First-principles data

Q: What does optB86b-vdW give for ordered GeBr1.5Cl0.5 [No. 4]?
A: The net magnetic moment μ is 0.0 μB/atom.

Q: What does DFT-r2SCAN give for L12 Tl3La?
A: The net magnetic moment μ is 0.0 μB/atom.

Q: What does DFT-r2SCAN give for CaAg3(CN)5 [Pm]?
A: The net magnetic moment μ is 0.0 μB/atom.

Q: What does DFT-r2SCAN give for SnIn6Cs [No. 166]?
A: The net magnetic moment μ is 0.0 μB/atom.